Computed values

## Al(CH3CH(CH3)O)Cl adsorbed on Al-terminated Al3Ti(110)
rev-vdW-DF2 results
Al-Cl bond length within the adsorbate: 2.16 Å

## interstitial N2 in a-InGaZnO4 (cooling rate 270 K/ps), void-adjacent site where it sits as molecular N2 in charge state 0, neither N bonded to a metal, E_F at the CBM, relative to N2 gas
DD-PBE0 results
remark: a learned potential made the glass; not checked against measurements; without dispersion; one site in one model
formation energy (charge 0): 1.10 eV

## vapor-phase elimination of atomic F from SiF(OH) to give Si(OH)
CCSD(T)//ωB97X-D3(BJ) results
remark: not checked against measurements
bond dissociation energy at 0 K: 6.53 eV

## bixbyite diindium trioxide, indium–oxygen divacancy (VIn–VO), charge 0, spin 1/2, on the In site with 6 O at a mean 2.19 Å, about C1 symmetry, nucleus: In with 6 O at 2.13 to 2.25 Å, 2.25 Å from the atom with the most spin
DFT-HSE06 results
remark: this charge is never the stable one; the isotropic part lacks core polarization
isotropic ¹¹⁵In hyperfine coupling a: -65.6 MHz
axial ¹¹⁵In hyperfine coupling b (A∥ = a + 2b): -2.42 MHz

## low quartz (silicon(IV) oxide), Al–N complex (AlSi–NO), charge 0, C1 symmetry, atom: the defect's N, with 1 Si and 1 Al as neighbours
DFT-r2SCAN results
single-atom (Einstein) wavenumber (stiffest axis, with all other atoms held): 786 cm-1
single-atom (Einstein) wavenumber (middle axis, with all other atoms held): 334 cm-1
single-atom (Einstein) wavenumber (softest axis, with all other atoms held): 285 cm-1

## bare Mo(110) surface, bis(ethylbenzene)molybdenum adsorbed on a full inhibitor layer of butylphosphonic acid (bound by BuPO3H2 → PC4H10O3* + ½ H2; 5.9 per nm²), supercell area 1.54 nm², p_gas = 10 Pa
transition-state theory on r2SCAN+rVV10 results
remark: not checked against measurements; with estimated vibrations
log10 of the equilibrium fractional coverage by the intact molecule, ignoring reactions (250 °C): -10.5

## elemental silicon, B–H complex (B_Si–H_i), charge 0, C3v symmetry, atom: the defect's H, with 1 B and 1 Si as neighbours
DFT-r2SCAN results
bond angle B-H-Si: 178 degrees

## gas-phase dissociative electron attachment e⁻ + Ru(CO)3(CNMe) → Ru(CO)3⁻ + CNMe, CNMe: methyl isocyanide
r2SCAN-D4//ωB97X-D3(BJ) results
remark: not checked against measurements
thermochemical threshold energy at 0 K: 0.14 eV

## gaseous WF2(OH), name: difluoro(hydroxo)tungsten
ωB97M-V//ωB97X-D3(BJ) results
remark: a ground state's spin is unsure
electronic energy of the doublet relative to the quartet: 0.02 eV

## titanium disilicide in No. 63, Si self-interstitial (Si_i)
DFT-PBEsol results
remark: the same calculation in r2SCAN missed its lab check on diffusion in compounds
migration barrier (along a): 0.86 eV
activation energy of diffusion, formation plus migration (along a, stoichiometric crystal at 300 °C): 5.23 eV
migration barrier (along b): 1.43 eV
activation energy of diffusion, formation plus migration (along b, stoichiometric crystal at 300 °C): 5.80 eV
migration barrier (along c): 0.93 eV
activation energy of diffusion, formation plus migration (along c, stoichiometric crystal at 300 °C): 5.29 eV

## N on O's site with added H near the interface of amorphous HfO2 on amorphous InGaZn4O7, 6.7 Å into the amorphous InGaZn4O7 from interface 1
DFT-r2SCAN results
remark: one site in one model; not checked against measurements
binding energy (positive if bound) relative to interstitial H 5.8 Å into the amorphous InGaZn4O7 (Fermi level at the CBM of amorphous InGaZn4O7): 1.14 eV

## CH2C(C)N adsorbed on the Si-terminated (10-11) surface of hexagonal MoSi2
rev-vdW-DF2 results
shortest bond from adsorbate C to surface Si: 1.88 Å
shortest bond from adsorbate C to surface Mo: 2.30 Å
shortest bond from adsorbate N to surface Si: 1.81 Å
shortest bond from adsorbate N to surface Mo: 2.17 Å
longest C-C bond length within the adsorbate: 1.50 Å
C-H bond length within the adsorbate: 1.10 Å

## wurtzite-type Al0.83Sc0.17N with indium substituted on 4.17% of the cation sites, stress-free, single Al38Sc8In2N48 special quasirandom structure, lowest-barrier path found without constraints for polarization reversal in 48 formula units
HSE06 on r2SCAN+rVV10 geometries results
remark: not checked against measurements
switching barrier: 75.4 meV per formula unit

## third transition state (TS3) in the mechanism by which HF breaks the Ge–Si bond of GeH(OH)2-SiH3 (a cluster representing SiGe) in water, 3 further explicit waters, etchant at 1 mol/L, associative path; at this point: 2 H transfers
B3LYP-D4/C-PCM results
Ge-Si distance (bond to the leaving group): 4.221 Å
magnitude of the imaginary frequency: 530 cm-1

## amorphous Al2O3 with 7.2 OH per 100 Å² of surface, bis(ethylcyclopentadienyl)ruthenium adsorbed on a full inhibitor layer of butylphosphonic acid (bound by BuPO3H2 + OH* → PC4H10O3* + H2O; 5.4 per nm²), 1.11 nm² surface unit cell
r2SCAN+rVV10 results
remark: one patch of a glass that a learned potential made; the reference layer relaxed to a lower form; the slab has a lower form
shortest distance from the molecule's Ru to an inhibitor's H: 3.03 Å
height of the precursor's Ru above the undisturbed layer's top heavy atom: 0.6 Å
net Bader charge of the adsorbed molecule: 0.02 e

## cubic scandium sesquioxide in No. 206, B dopant on an O site (BO)
DD-RSH-CAM results
remark: an unsure finite-size correction
zero phonon line (hole capture at charge +4): 3.80 eV
relaxation energy (hole capture at charge +4): 1.23 eV
mean phonon energy (hole capture at charge +4): 61 meV
lower bound on the Huang Rhys factor (hole capture at charge +4): 20.0
classical barrier to nonradiative capture (hole capture at charge +4): 1.35 eV
emission peak if radiative (hole capture at charge +4): 2.58 eV

## titanium diboride in No. 191, Mo dopant on a Ti site (MoTi)
PBEsol on r2SCAN geometries results
remark: not checked against measurements; may not be converged with the cell's size
solution energy (against bulk Mo and bulk Ti): 1.81 eV

## gallium zinc oxide (amorphous, 5 Ga per 1 Zn), O atom (neighbours Ga at 1.97 Å (which has 5 O), Ga at 1.97 Å (5 O), Ga at 2.03 Å (4 O), Zn at 2.14 Å (5 O); 2.9 Å from the defect) at an O vacancy (charge +1; the missing O was bonded to 2 Ga and 2 Zn; nearest metals Ga at 2.0 Å, Ga at 2.1 Å, Zn at 2.5 Å, Zn at 2.7 Å and Ga at 3.1 Å)
HSE06 on r2SCAN geometries results
remark: a learned potential made the glass; this form is never the stable one in HSE06
net s spin on the atom (in its PAW sphere): 0.012 electrons
net p spin on the atom (in its PAW sphere): 0.055 electrons

## gas-phase dissociative ionization e⁻ + Co(iPr-amd) → Co⁺ + iPr-amd + 2 e⁻, iPr-amd: N,N'-diisopropylacetamidinato
ωB97M-V//ωB97X-D3(BJ) results
remark: not checked against measurements
thermochemical threshold energy at 0 K: 10.52 eV

## isolated Ag adatom on W(110), no reaction with the surface
r2SCAN+rVV10 results
remark: this method missed its lab check
binding energy against the free atom (positive if bound): 3.17 eV

## (001) facet of monoclinic-phase HfO2, fluorinated to 7.6 bridging F per nm², surface Hf atom (bonded to 4 O and 2 F; 1.1 Å below the surface's top heavy atom; one of 4 alike)
HSE06 ΔSCF on r2SCAN+rVV10 geometries results
remark: its lab check passed, but had no case like this; one of several forms of this termination; the surface is metastable, as it has a lower form; less sure for a transition metal in a compound
core-level Hf 4f7/2 binding-energy shift (relative to the substrate's own line): 0.18 eV

## the gas-phase ion-pair formation e⁻ + Ta(NH2)4 → Ta(NH2)3⁺ + NH2⁻ + e⁻
PBE0-D3(BJ)//ωB97X-D3(BJ) results
remark: not checked against measurements
thermochemical threshold energy at 0 K: 8.89 eV

## 4H-SiC in P63mc, F on C's site next to Ti on Si's site, 4H polytype, charge -1, C1 symmetry
DFT-r2SCAN results
bond length F-Si (at the defect): 1.604 Å
net spin moment: 0 μB

## gas-phase reaction WCl4 + SiH4 → WHCl3 + SiH3Cl
ωB97M(2)//PBE0-D3(BJ) results
remark: not checked against measurements; oxidative addition wasn't searched
activation enthalpy at 298 K (one step, from separated reactants): 76.3 kJ/mol